[r2SCAN ΔSCF on r2SCAN+rVV10 geometries] β-Si3N4(0001) termination carrying 6.0 NH2 + 6.0 NH per nm², surface N atom (bonded to 2 H and Si, and to Hf of the adsorbate; donating an H bond to N; 0.1 Å below the adsorbate-free surface's top heavy atom; one of 3 alike) beside the adsorbed product of the step Hf-N-H* + Si2Cl6 → Hf-N-Si(SiCl3)Cl2* + HCl (earlier: HfCl4 binds at N-H and loses Cl as HCl, then NH3 replaces the grafted group's Cl with NH2, releasing HCl (three times); SiCl3 = trichlorosilyl), at a coverage of 0.67/nm² (remark: its lab check passed, but had no case like this; the product may have lower forms): core-level N 1s binding energy (from the vacuum level of the adsorbate-free surface, calibrated to one measured line) = 402.42 eV, core-level N 1s binding-energy shift (relative to the substrate's own line) = 2.00 eV, initial-state part of the N 1s shift (relative to the substrate's own line) = 1.38 eV, final-state (screening) part of the N 1s shift (relative to the substrate's own line) = 0.62 eV
[r2SCAN ΔSCF on r2SCAN+rVV10 geometries] bare, unpassivated (10-10) AlN, surface N atom (bonded to 3 Al, and to Ga of the adsorbate; 0.1 Å above the adsorbate-free surface's top heavy atom; one of 2 alike) beside reacted GaEt3 (split into C4H10Ga (on Al and N) and C2H5 (on Al)), at a coverage of 1.08/nm² (remark: its lab check passed, but had no case like this; other products may be lower): core-level N 1s binding energy (from the vacuum level of the adsorbate-free surface, calibrated to one measured line) = 401.31 eV, core-level N 1s binding-energy shift (relative to the substrate's own line) = 0.20 eV, initial-state part of the N 1s shift (relative to the substrate's own line) = 0.26 eV, final-state (screening) part of the N 1s shift (relative to the substrate's own line) = -0.06 eV
[r2SCAN ΔSCF on r2SCAN+rVV10 geometries] F-terminated m-HfO2(-111) (18.3 F nm⁻²), N atom (bonded to 3 C, and to Hf of the surface) of intact adsorbed NMe3, at a coverage of 0.76/nm² (remark: its lab check passed, but had no case like this; the surface is metastable, as it has a lower form; a bond of the surface opens): core-level N 1s binding energy (from the vacuum level of the adsorbate-free surface, calibrated to one measured line) = 406.67 eV
[PBEsol ΔSCF on r2SCAN+rVV10 geometries] α-cristobalite SiO2(101) surface with 2.4 OSi(CH3)3 and 2.4 OH groups per nm², N atom (in a molecule with no bond to the surface; bonded to 2 C and Hf; one of 4 alike) of intact adsorbed Hf(NEtMe)4, at a coverage of 0.61/nm² (remark: its lab check passed, but had no case like this; one of several forms of this termination): core-level N 1s binding energy (from the vacuum level of the adsorbate-free surface, calibrated to one measured line) = 402.27 eV
[HSE06 ΔSCF] amorphous Al2O3 film on amorphous In3GaZn2O8, added N atom (bonded to 1 O at 1.54 Å, 1 Al at 1.89 Å, 1 Ga at 2.04 Å and 1 In at 2.25 Å; 0.1 Å into the amorphous In3GaZn2O8 from the interface) at an O vacancy with added N (charge +1; 0.1 Å into the amorphous In3GaZn2O8 from the interface) in a stack (remark: atoms' shifts narrowly missed their lab check; one small model of the interface): core-level N 1s binding energy (from the valence band maximum of amorphous In3GaZn2O8, calibrated to one measured line) = 397.14 eV
[PBEsol ΔSCF on r2SCAN+rVV10 geometries] bare, unpassivated (100) TiN, N atom (in C6H18N3Sn; bonded to 2 C and Sn, and to Ti of the surface; one of 3 alike) of the adsorbed product of the step Sn(NMe2)4 → Sn(NMe2)3* + NMe2*, at a coverage of 0.86/nm² (remark: its lab check passed, but had no case like this; the product may have lower forms; the hole is probably overscreened in this small cell): core-level N 1s binding energy (from the Fermi level, calibrated to one measured line) = 399.19 eV, core-level N 1s binding-energy shift (relative to the substrate's own line) = 1.75 eV
[PBEsol ΔSCF on r2SCAN+rVV10 geometries] bare cubic TaN(100), distorted, N atom (in C12H30N4W; bonded to 2 C and W) of reacted W(NtBu)2(NMe2)2 (split into C10H24N3W (on N and Ta) and C2H6N (on Ta)), coverage 0.65 per nm² (remark: its lab check passed, but had no case like this; the thin slab distorts; the surface is metastable, as it has a lower form; the slab is probably too thin, so it may be 0.4 eV off; other products may be lower; the hole is probably overscreened in this small cell): core-level N 1s binding energy (from the Fermi level, calibrated to one measured line) = 398.94 eV, core-level N 1s binding-energy shift (relative to the substrate's own line) = 0.30 eV
[r2SCAN ΔSCF on r2SCAN+rVV10 geometries] bare, unpassivated (10-10) GaN, surface N atom (bonded to 3 Ga, and to Ti of the adsorbate; 0.1 Å above the adsorbate-free surface's top heavy atom) beside intact adsorbed Ti(NMe2)4, at a coverage of 1.01/nm² (remark: its lab check passed, but had no case like this; partly dissociated, with a bond stretched by over 18%): core-level N 1s binding energy (from the vacuum level of the adsorbate-free surface, calibrated to one measured line) = 401.61 eV, core-level N 1s binding-energy shift (relative to the substrate's own line) = -0.18 eV, initial-state part of the N 1s shift (relative to the substrate's own line) = -0.13 eV, final-state (screening) part of the N 1s shift (relative to the substrate's own line) = -0.05 eV
[r2SCAN ΔSCF on r2SCAN+rVV10 geometries] hydroxylated α-Al2O3(0001) slab carrying 15.3 bridging OH groups per square nanometer of surface, N atom (in a molecule with no bond to the surface; bonded to 2 C and Ta; N-C 1.44 to 1.45 Å, N-Ta 2.03 Å; one of 4 alike) of intact adsorbed Ta(NMe2)5, at a coverage of 0.73/nm² (remark: its lab check passed, but had no case like this): core-level N 1s binding energy (from the vacuum level of the adsorbate-free surface, calibrated to one measured line) = 402.00 eV
[RPBE ΔSCF on r2SCAN+rVV10 geometries] pristine copper (111) substrate, N atom (bonded to C and Mo, and to Cu of the surface) of intact adsorbed Mo(NtBu)2(NMe2)2, at a coverage of 0.67/nm² (remark: its lab check passed, but had no case like this): core-level N 1s binding energy (from the Fermi level, calibrated to one measured line) = 397.58 eV
[HSE06 ΔSCF on r2SCAN+rVV10 geometries] F-terminated Si(100)-(2×1) (one F per dimer atom), N atom (in H8NSi3; bonded to 3 Si) of reacted trisilylamine (split into FH8NSi3 (with F from the slab, with no bond to the surface) and H (on Si)), at a coverage of 0.85/nm² (remark: its lab check passed, but had no case like this; other products may be lower): core-level N 1s binding energy (from the vacuum level of the adsorbate-free surface, calibrated to one measured line) = 403.73 eV
[RPBE ΔSCF on r2SCAN+rVV10 geometries] pristine iridium (111) substrate, N atom (in C2H6N; bonded to 2 C, and to Ir of the surface) of the adsorbed product of the step Ti(NMe2)3* → Ti(NMe2)2* + NMe2* (earlier: Ti(NMe2)4 dissociates at its bond to NMe2), at a coverage of 0.98/nm² (remark: its lab check passed, but had no case like this; the product may have lower forms): core-level N 1s binding energy (from the Fermi level, calibrated to one measured line) = 397.44 eV
[RPBE ΔSCF on r2SCAN+rVV10 geometries] pristine tungsten (110) substrate, N atom (in C8H24N4Ta; bonded to 2 C and Ta, and to W of the surface; one of 3 alike) of the adsorbed product of the step Ta(NMe2)5 → Ta(NMe2)4* + NMe2*, at a coverage of 0.88/nm² (remark: its lab check passed, but had no case like this; the product may have lower forms): core-level N 1s binding energy (from the Fermi level, calibrated to one measured line) = 399.22 eV